DFT results

At the rev-vdW-DF2//r²SCAN+rVV10 level, the etch step H2O2(g) → H2O (near the surface, with no covalent bond to it) + O (on the site's own Si and its neighbour Si), with the surface's Si-Si (the named bond) parted (the first reaction of H2O2 near the Si-Si chain bond of (*Si)(*SiH)SiF2; once the site has reacted with 1 HF) on Si(110):H (1 H per top Si) (1.25 nm² cell) (remark: not checked against measurements) shows an adsorption energy before reaction (negative if bound) of -0.31 eV and a reaction energy (from the separated reactants to the product) of -5.22 eV.